Simulation summary

Within PBE, Pb2ZrHfO6 (space group Fm-3m, no. 225) is found to have a calculated min. direct gap of 2.349 eV.